| Formula | Space group | Case | Functional | Strain energy per atom [meV atom⁻¹] | Mean in-plane normal stress in the tension-positive convention [GPa] |
|---|---|---|---|---|---|
| orthorhombic Mg3SSe2 | Immm, #71 | -2% biaxial strain in the (001) plane | PET-OMat-S (machine-learned potential) | 7.067 | -2.943 |